Simulation summary

bare TiN(100), MoOCl4 adsorbed on a full inhibitor layer of 3-hexyne (bound by hexyne → C6H9* + ½ H2; 2.8 per nm²), less one molecule per cell,, 1.78 nm² cell, gas at 10 Pa by transition-state theory on r²SCAN+rVV10 (remark: not checked against measurements; its electronic state is in doubt; with estimated vibrations) -> log10 θ_mol,eq (fractional, non-reactive) at 400 °C 0.0
hydroxylated m-ZrO2(-111) with 4.5 bridging OH/nm², tricarbonyl(trimethylenemethane)ruthenium adsorbed on a full inhibitor layer of ethanol (bound by EtOH + OH* → C2H5O* + H2O; 4.5 per nm²), less one molecule per cell,, A = 1.33 nm², P = 10 Pa by transition-state theory on ωB97M-V//r²SCAN+rVV10 (remark: not checked against measurements; with estimated vibrations) -> log10 θ_mol,eq (fractional, non-reactive) at 250 °C -4.7
a-Al2O3 with 7.2 F/nm², bis(ethylcyclopentadienyl)ruthenium adsorbed on a full inhibitor layer of aniline (bound by aniline → aniline*; 0.9 per nm²), A = 1.11 nm², P = 10 Pa by transition-state theory on r²SCAN+rVV10 (remark: not checked against measurements; one patch of a glass that a learned potential made; the slab has a lower form; with estimated vibrations) -> log10 θ_mol,eq (fractional, non-reactive) at 250 °C -6.6
clean copper (111) surface, (benzene)(1,3-cyclohexadiene)ruthenium adsorbed on a full inhibitor layer of aniline (bound by aniline → C6H6N* + ½ H2; 5.4 per nm²), less one molecule per cell,, A = 1.48 nm², P = 10 Pa by transition-state theory on optB88-vdW//r²SCAN+rVV10 (remark: not checked against measurements; with estimated vibrations) -> log10 θ_mol,eq (fractional, non-reactive) at 250 °C -6.8
methylated amorphous SiO2 (a model of SiOCH), with 2.8 Si-CH3 and 1.4 OH per nm², carrying the product of O-H* + Ru(EtCp)(NC4H4) → O-Ru(EtCp)* + pyrrole, H2 adsorbed, A = 1.45 nm², P = 10 Pa by transition-state theory on r²SCAN+rVV10 (remark: not checked against measurements; one patch of a glass that a learned potential made; the reference surface relaxed to a lower form; the slab may have a lower form) -> log10 θ_mol,eq (fractional, non-reactive) at 250 °C -5.3
OH-terminated amorphous HfO2 (6.7 OH nm⁻²), ZrCl4 adsorbed on a full inhibitor layer of (dimethylamino)trimethylsilane (bound by SiMe3(NMe2) + H* → SiC3H9* + C2H7N; 2.5 per nm²), A = 1.19 nm², P = 10 Pa by transition-state theory on rev-vdW-DF2//r²SCAN+rVV10 (remark: not checked against measurements; one patch of a glass that a learned potential made; with estimated vibrations) -> log10 θ_mol,eq (fractional, non-reactive) at 250 °C -7.4
clean tungsten (110) surface, triethylaluminium adsorbed on a full inhibitor layer of aniline (bound by aniline → C6H6N* + ½ H2; 2.7 per nm²), A = 1.48 nm², P = 10 Pa by transition-state theory on r²SCAN+rVV10 (remark: not checked against measurements; with estimated vibrations) -> log10 θ_mol,eq (fractional, non-reactive) at 250 °C -2.1
clean ruthenium (10-10) surface, MoF6 adsorbed, A = 0.92 nm², P = 10 Pa by transition-state theory on rev-vdW-DF2//r²SCAN+rVV10 (remark: this method missed its lab check on desorption; its electronic state is in doubt; r2SCAN+rVV10's magnetism here may be an artefact) -> log10 θ_mol,eq (fractional, non-reactive) at 250 °C 0.0